Calculated properties

## the product complex of the gas-phase reaction HfCp2Cl2 + Si(OH)(NH2)3 → Hf(OSi(NH2)3)CpCl2 + CpH, singlet; second reactant: a molecular model of a silanol on nitride; surface modeled: silicon nitride
ωB97X-D3(BJ) results
Hf–C distance (bond broken in the reaction): 3.71 angstrom
MBO(Hf–C) for the bond broken during the reaction: 0.05
H–O distance (bond broken in the reaction): 3.05 angstrom
MBO(H–O) for the bond broken during the reaction: 0.00
Hf–O distance (bond formed in the reaction): 2.02 angstrom
bond order (Mayer) of the Hf–O bond formed on going from reactants to products: 0.90